1. low-density a-InGaZnO₄ (ρ = 4.75 g/cm³), O atom (bonded to 1 In, 1 Ga and 1 Zn; 2.93 Å from the defect) at interstitial H (charge -1; as H on metal; nearest metals Ga at 1.6 Å, Zn at 2.4 Å, Ga at 3.3 Å, Zn at 3.4 Å and Zn at 3.5 Å): DFT (r2SCAN) (remark: such values missed their lab check; a learned potential made the glass; usually not the lowest form at this charge) quadrupole coupling C_Q of ¹⁷O 4.27 MHz, field-gradient asymmetry η 0.34